When an O vacancy with added S near the interface of amorphous SiO2 on amorphous InGaZnO4 (5.6 Å into the amorphous SiO2 from interface 1) is calculated with DFT-r2SCAN (remark: one site in one model; not checked against measurements), the binding energy (positive if bound) relative to a free S atom (charge +1 before and after) is 3.72 eV and the binding energy (positive if bound) relative to a free S atom (charge 0 before and after) is 4.93 eV.